- HfO2 (P42/nmc), (100) surface, 8.9 Å film: AM05 EA 1.56 eV; vs experiment: HfO2 (phase not stated): electron affinity 2.7 eV